DFT results

Q: What does r2SCAN+D3(BJ) give for LuOCl in C2/m, No. 12?
A: The volume per atom is 18.2 Å³ per atom.

Task: estimate the HSE06 result for Zn3Al in P4/mmm.
Answer: N(E) within ~0.2 eV of E$_{F}$ 0.267 states/eV per atom